Computed values

DFT (PBEsol) run on NbMo2N3 (P6322) finished: K0 = 364 GPa
HSE06 hybrid DFT run on Al7P2As5 (Imm2) finished: calculated widest band gap in the vicinity of the Fermi level = 1.985 eV, calculated energy gap between occupied and unoccupied states = 1.985 eV
PBEsol+DMFT run on AgMnSe2 (R3m) (remark: not the ground state) finished: largest long-lived d-shell local moment in the paramagnetic state = 3.813 μB, largest equal-time local magnetic moment of any d shell = 3.955 μB
TM run on Co2ZnSi (Cmmm) finished: D(E) averaged from about 0.4 eV below to about 0.4 eV above EF = 0.508 states/eV per atom
r²SCAN-L run on Ca2ScPt4Si3 (C222), neutral Si vacancy (8-fold site), 30-atom cell, from the pure elements (remark: doubtful: it includes the strain energy of another functional's geometry) finished: defect formation energy = 1.86 eV
DFT (PBEsol) run on double perovskite Sr2AlNbO6, Au atom occupying an Al lattice site, 1 in 4 finished: substitution energy E_sub = 9.96 eV
r2SCAN meta-GGA run on Ta4W5(101) (I4/mmm), 9.1 Å film finished: E_vac − EF = 3.96 eV
TASK run on AgCuS(100) (Pnma), 15.9 Å film finished: ionisation energy = 2.74 eV